Simulation summary

Compound	Symmetry	System	Functional	Remark	1/κ_defective − 1/κ_pristine at 300 K [m K/kW]
beta-Si3N4	P63/m	interstitial Li, charge +1, no free-carrier scattering, 1e20 defects/cm³, averaged over directions	PBEsol (partly with r2SCAN force constants) + T-matrix and Boltzmann transport	the same calculation in r2SCAN missed its lab check on dopants that give free carriers; the defect's scattering is probably a little low; this method makes the pure crystal's conductivity far too high; rough, as an atom is too loosely held to be harmonic	0.99